Q: What does r²SCAN give for the (130) surface of Hf3IrN [Cmcm]?
A: The work function is 4.01 eV.